1. baddeleyite-type HfO2, complex of sulfur at the oxygen position and magnesium at the hafnium position (SO–MgHf), charge -2, on the O site with 3 Hf at 2.04 to 2.14 Å, atom: Hf with 6 O at 2.04 to 2.27 Å and 1 S at 2.49 Å, 2.5 Å from the defect: r2SCAN meta-GGA ground-state partial charge on hafnium from Bader analysis 2.56 e, defect-induced change in the Bader charge on hafnium -0.09 e